Computed values

hexagonal GaN, complex formed by the F interstitial and N-site S, charge 0, Cs symmetry, local vibrational mode: the highest of 7, mostly of atoms other than the defect's F / PBEsol at r2SCAN's lattice / harmonic wavenumber: 764 cm-1
amorphous InGaZnO4 with 6.9 OH per nm², band of the symmetric N-C stretch of CH2 bonded to C and N (mixed with the C-C stretch of CH3 bonded to C; rock of CH3 bonded to C; the higher in wavenumber of 2 such; one mode per cell) at the reacting site before the step O-H* + O-SiH2(NEt2)* → (O)2SiH2* + HNEt2 (earlier: SiH2(NEt2)2 binds at O-H and loses NEt2 as HNEt2), 1.2 nm² cell / r2SCAN+rVV10 (remark: such values missed their lab check in r2SCAN+rVV10; one small patch, and a learned potential made the glass) / harmonic wavenumber: 1039 cm-1
SiO2 (amorphous, surface OH: 4.1 nm⁻²), band of the Si-O stretch of OH bonded to Si (mixed with the Si-O stretch of O bonded to Hf and Si; the higher in wavenumber of 2 such; one mode per cell) at the reacting site after the step O-H* + O-HfBr3* → (O)2HfBr2* + HBr (earlier: HfBr4 binds at O-H and loses Br as HBr), 1.5 nm² supercell / r2SCAN+rVV10 (remark: such values missed their lab check in r2SCAN+rVV10; one small patch, and a learned potential made the glass; the product may have lower forms) / harmonic wavenumber: 1024 cm-1
AlN(10-10), with one NH2 on each top Al and one H on each top N, band of the torsion of NH2 bonded to Al (mixed with the wag of NH2 bonded to Al; one mode per cell) at the reacting site after the step N-H* + N-Hf(NH2)3* → (N)2Hf(NH2)2* + NH3 (earlier: HfCl4 binds at N-H and loses Cl as HCl, then NH3 replaces the grafted group's Cl with NH2, releasing HCl (three times)), 0.9 nm² cell / GGA-PBEsol (remark: the product may have lower forms; less sure, as it couples to atoms that were held) / harmonic wavenumber: 605 cm-1
hydroxylated (-111)-oriented monoclinic HfO2 surface with 2.3 × 10¹⁴ terminal and 2.3 × 10¹⁴ bridging OH per cm², band of the skeletal bend at S bonded to C and three O (the lower in wavenumber of 2 such; 2 modes per cell) at the reacting site after the step OH* + MeSO3H → O3SMe* + H2O, 1.3 nm² supercell / rev-vdW-DF2 (remark: such values missed their lab check in r2SCAN+rVV10; the product may have lower forms) / harmonic wavenumber (intensity-weighted mean): 369 cm-1
clean (110) surface of molybdenum, band of the antisymmetric deformation of CH3 bonded to Ga and Mo (the higher in wavenumber of 2 such; one mode per cell) at the reacting site after the step GaMe3 → GaMe2* + Me*, 1.1 nm² supercell / GGA-PBEsol (remark: such values missed their lab check in r2SCAN+rVV10; the product may have lower forms) / harmonic wavenumber: 1350 cm-1
4H-SiC (P63mc), Mg on Si's site next to S on C's site, 4H polytype, charge 0, C3v symmetry, local vibrational mode: the 2nd highest of 3, mostly of atoms other than the defect's Mg, 2-fold degenerate, in a phonon gap / HSE06 at r2SCAN's lattice (remark: its lab check passed, but had no case like this) / harmonic wavenumber: 718 cm-1
β-Si3N4(0001) with 6.0 NH2 and 6.0 NH per nm², band of the rock of NH2 bonded to Hf (one mode per cell) at the reacting site after the step N-HfCl(NH2)2* + NH3 → N-Hf(NH2)3* + HCl (earlier: HfCl4 binds at N-H and loses Cl as HCl, then NH3 replaces the grafted group's Cl with NH2, releasing HCl (twice)), 1.5 nm² cell / GGA-PBEsol (remark: such values missed their lab check in r2SCAN+rVV10; the product may have lower forms; less sure, as it couples to atoms that were held) / harmonic wavenumber: 614 cm-1
clean (111) surface of iridium, band of the antisymmetric deformation of CH3 bonded to Al (2 modes per cell) at the reacting site before the step Cl* + AlMe2* → AlMe2Cl (earlier: AlMe2Cl monomer dissociates at its bond to Cl), 1.0 nm² supercell / rev-vdW-DF2 (remark: such values missed their lab check in r2SCAN+rVV10) / harmonic wavenumber (intensity-weighted mean): 1389 cm-1
cubic Y2O3 (Ia-3), O interstitial, charge +2, C1 symmetry, local vibrational mode: the highest of 2 / HSE06 at r2SCAN's lattice (remark: its lab check passed, but had no case like this) / harmonic wavenumber: 969 cm-1
clean germanium (100) surface with p(2×2) dimer buckling, band of the Mo-O stretch of O bonded to Ge and Mo (one mode per cell) at the reacting site before the step MoO2Cl* → MoO2* + Cl* (earlier: MoO2Cl2 dissociates at its bond to Cl), 1.3 nm² supercell / GGA-PBEsol / harmonic wavenumber: 686 cm-1
otherwise H-covered Si(110), gain peak (mostly the symmetric C-H stretch of CH3 bonded to Si) in the infrared difference spectrum (after less before, reacting groups only, field normal to the surface, 20 cm-1 line width) of the step SiH3CH3(g) → SiH3* + CH3* (at two bonded surface atoms (bare Si and bare Si)), 1.3 nm² cell / r2SCAN+rVV10 (remark: the product may have lower forms) / harmonic wavenumber: 3016 cm-1
hexagonal La2O3 (P-3m1), complex formed by an O interstitial and La-site Zr, charge +2, at a 6-fold site of O, C1 symmetry, local vibrational mode: the only one found about its light atoms, mainly a stretch of O-O / r2SCAN meta-GGA (remark: its lab check passed, but had no case like this) / harmonic wavenumber: 1010 cm-1 / harmonic wavenumber (¹⁸O in place of ¹⁶O at the defect's O): 983 cm-1 / harmonic wavenumber (¹⁸O in place of ¹⁶O at an O 1.37 Å from the defect's O): 981 cm-1
(0001)-oriented α-Al2O3 with a hydroxylated surface (15.3 bridging OH sites/nm²), band of the O-H stretch of weakly hydrogen-bonded OH bonded to two Al (3 modes per cell) at the reacting site after the step O-H* + HfBr4 → O-HfBr3* + HBr, 1.4 nm² supercell / GGA-PBEsol (remark: such values missed their lab check in r2SCAN+rVV10; the product may have lower forms) / harmonic wavenumber (intensity-weighted mean): 3500 cm-1
zinc-blende GaSb (F-43m), interstitial H, charge +1, C3v symmetry, local vibrational mode: the highest of 2, mainly a stretch of Sb-H / r2SCAN meta-GGA (remark: rough, as the stretch pulls hard on its neighbours) / harmonic wavenumber: 1782 cm-1 / harmonic wavenumber (64-site cell, one k-point): 1761 cm-1 / harmonic wavenumber (D in place of the defect's H): 1263 cm-1
Ru(0001), with a quarter layer of O in hcp hollows (2×2), band of the C-C stretch of CH bonded to two C and Pt (mixed with the bend of CH bonded to two C and Pt; the 3rd highest in wavenumber of 4 such; one mode per cell) at the reacting site after the step Pt(MeCp)Me3 → C9H15Pt* + H* (Pt(MeCp)Me3 dissociates at a C-H bond of the ring's methyl), 1.0 nm² cell / r2SCAN+rVV10 (remark: such values missed their lab check in r2SCAN+rVV10; the product may have lower forms) / harmonic wavenumber: 1313 cm-1 / harmonic wavenumber with D in place of H: 1252 cm-1